Computed values

PBEsol gives Nb substituting for Zr in ZrTi2N3 in P-3m1 (11.1% Nb) an electronic density of states near the Fermi level (within about 0.4 eV) of 0.385 states/eV per atom.

PBE gives a sheet of PdTa2S4Se2 an electronic density of states near the Fermi level (within about 0.4 eV) of 0.171 states/eV per atom.

LDA gives a neutral vacancy on the Si sublattice in tetragonal WGeSi in I4mm (27-atom supercell) an electronic density of states near the Fermi level (within about 0.4 eV) of 0.355 states/eV per atom.

r²SCAN gives monoclinic BaCa5 in C2/m an electronic density of states near the Fermi level (within about 0.4 eV) of 1.166 states/eV per atom.

PBE+D3(BJ) predicts that a sheet of CdSn3O4 (remark: doubtful: a label or description may not fit the structure that was computed) has an electronic density of states near the Fermi level (within about 0.4 eV) of 0.003 states/eV per atom.

PBEsol predicts that a vanadium dopant on a Zr site in hexagonal ZrTi5 in P-6m2 (on 1 of 4 sublattice sites) has an electronic density of states near the Fermi level (within about 0.4 eV) of 1.263 states/eV per atom, a spin polarization near the Fermi level of 0.44 %, a net magnetic moment of the simulation cell (spin only) of 0.220 μ_B and a largest atomic spin magnetic moment of 0.199 μ_B.

PBEsol predicts that a neutral vacancy on the N sublattice (site 3 of 4) in orthorhombic Hf3Nb5N8 in Pmm2 (32-atom supercell) has an electronic density of states near the Fermi level (within about 0.4 eV) of 0.335 states/eV per atom.

rVV10 gives monoclinic PtMo3Te4Se4 in Pm an electronic density of states near the Fermi level (within about 0.4 eV) of 0.363 states/eV per atom.

PBEsol predicts that a Hg dopant on an In site in rhombohedral InBP2 in R3m (on 1 of 7 sublattice sites) has an electronic density of states near the Fermi level (within about 0.4 eV) of 0.156 states/eV per atom.

PBEsol predicts that the (11-20) surface plane of alpha-nickel(II) sulfide in P6_3/mmc (6.8 Å slab) has an electronic density of states near the Fermi level (within about 0.4 eV) of 1.034 states/eV per atom.

r²SCAN predicts that tetragonal TiRuO4 in P-42_1m has an electronic density of states near the Fermi level (within about 0.4 eV) of 0.477 states/eV per atom.

GFN1-xTB (tight binding) gives orthorhombic TaNbW2S8 in Imm2 an electronic density of states near the Fermi level (within about 0.4 eV) of 0.450 states/eV per atom.